Calculated properties

## the reaction CF* → C* + F* on Ir(100)
rev-vdW-DF2 results
remark: this method missed its lab check
activation barrier relative to the adsorbed reactant: 1.31 eV

## m-zirconium(IV) oxide, Mg_Zr-N_O associate, charge 0, spin 1/2, on the O site with 3 Zr at a mean 2.09 Å, about C1 symmetry, nucleus: Zr with 6 O at 2.11 to 2.22 Å and 1 N at 2.24 Å, 2.24 Å from the atom with the most spin
PBEsol on HSE06 geometries results
remark: the isotropic part is numerically unsure by about 3 MHz; the isotropic part lacks core polarization
isotropic hyperfine parameter a for zirconium-91: 12.6 MHz

## alpha-aluminum(III) oxide, Ga_Al-Hᵢ associate, spin magnetic moments of 0 and 1 μB in charge states -1 and -2, respectively
HISS results
remark: such values missed their lab check
E_opt (vertical), electron photoionization to the conduction band from charge -2: 2.70 eV
vertical photoluminescence energy for hole capture at charge -2: 6.74 eV

## Si₂H₆* → SiH₃SiH₂* + H* step on rhodium(111) carrying 2.5 preadsorbed N,N'-dimethylacetamidinate (Me-amd) ligands per nm², 1.57 nm² cell, Me-amd: N,N'-dimethylacetamidinate
harmonic transition-state theory on optB88-vdW//rev-vdW-DF2 results
remark: the same calculation in rev-vdW-DF2 missed its lab check on clean surfaces' barriers; it may split as it lands; the saddle has no imaginary mode on a rigid slab; the saddle is mainly another motion than the bond's breaking; further bonds break past the saddle
decadic logarithm of the forward rate coefficient in s⁻¹ at 200 °C: 9.4
decadic logarithm of the forward rate coefficient in s⁻¹ at 300 °C: 9.8
decadic logarithm of the forward rate coefficient in s⁻¹ at 400 °C: 10.0

## a Si vacancy near the interface of nitrided SiO2 on the polar faces of 4H-SiC, 3.2 Å into the 4H-SiC from interface 1, the Si face, (0001), of 4H-SiC against nitrided SiO2, at a site bonded to 4 C
r2SCAN results
remark: one site in one model; the defect moves or rebonds away from this site; its rebonding leaves an atom further out short of a bond; a broken-symmetry spin state; the same calculation in HSE06 missed its lab check
Et − Ev (+1/0), 4H-SiC: 1.41 eV

## amorphous 2:2:1 indium-gallium-zinc oxide, O atom (neighbours Ga at 1.94 Å (which has 5 O), In at 2.05 Å (4 O), In at 2.17 Å (6 O), In at 2.34 Å (6 O)), pristine, quenched model 7, 1 eV broadening, energies calibrated against the measured ZnO peak
LAK with a full core hole on r2SCAN geometries results
remark: not checked against measurements; a learned potential made the glass
cross section at the 1st of 2 maxima in the O K-edge NEXAFS spectrum: 0.73 Mb
σ_peak (O K-edge, 2nd of 2 peaks): 0.90 Mb

## 0.781 at.% Zn-substituted Ge (Fd-3m, impurity density 3.4×10²⁰ cm⁻³), periodic arrangement of neutral dopant atoms, undoped bulk r2SCAN cell dimensions, without spin-orbit coupling, E_CBM evaluated at L
r2SCAN results
remark: the same calculation in HSE06 missed its lab check; the band edge that is followed isn't the host's outermost in this method
theoretical energy gap change of the dopant-free host with an equal number of holes in a homogeneous neutralizing background: 0.008 eV

## amorphous GaZnO_x (Ga/Zn = 1/5), O atom (bonded to 4 Zn at 1.88 to 2.05 Å), defect-free, melt-quenched sample 5
r2SCAN results
remark: such values missed their lab check; a learned potential made the glass
¹⁷O NMR quadrupolar coupling parameter C_Q: 2.73 MHz
quadrupole asymmetry parameter η: 0.34

## monoclinic HfO2 (P21/c), In on Hf's site next to S on O's site, in its lowest form at each charge
DD-r2SCAN results
remark: not checked against measurements
relaxation volume (charge state +3, electron reservoir at the VBM): 12.5 Å3
relaxation volume ΔV_rel of the +3 charge state, Fermi energy at the conduction band edge: 16.3 Å3
strain derivative of the defect formation energy, dE_f/dε, for biaxial tension in the (001) plane, q = +3, EF at the VBM: -149 meV/%
formation energy strain slope, uniaxial tension ∥ [100], q = +3, EF − E_VBM = 0: 44 meV/%

## vitreous GeSe, reaction Ge-Se + NH3 → Ge-NH2 + H-Se of one molecule with one Ge-Se bond, attack on Ge bonded to 2 Se and 2 Ge at one representative 2.4 Å bond, leaving Se bonded to 2 Ge, 96° bond angle at that Se
PBE0-D3(BJ) on r2SCAN+rVV10 geometries results
remark: a learned potential made the glass; the attacked bond doesn't fully break
theoretical zone-center band gap of the reacted supercell: 1.84 eV

## amorphous InGaO_x (In/Ga = 3/1), O atom (neighbours Ga at 1.90 Å (which has 4 O), Ga at 1.96 Å (6 O), In at 2.08 Å (5 O)), pristine, quenched model 7, 1 eV broadening, energies calibrated against the measured ZnO peak
r2SCAN with half a core hole results
remark: not checked against measurements; a learned potential made the glass
cross section at the 1st of 2 maxima in the O K-edge NEXAFS spectrum: 0.75 Mb
σ_peak (O K-edge, 2nd of 2 peaks): 1.69 Mb

## reaction (CH3)2NNH2* → N(CH3)2* + NH2* on Mo(110) precovered with 4.5 N(CH3)2 per nm², 1.12 nm² of surface per periodic cell
r2SCAN+rVV10//rev-vdW-DF2 results
remark: the same calculation in rev-vdW-DF2 missed its lab check on clean surfaces' barriers; the layer rearranges into a higher form than its reference, and a lower one may exist; any barrier to entering the layer is left out; only an estimate, as no saddle converged
ETS − E(gas-phase reactant): 0.11 eV